Task: estimate the LDA result for BaHgO2 (R-3m) (-1.5% biaxial strain in the (0001) plane).
Answer: calculated smallest direct gap 3.101 eV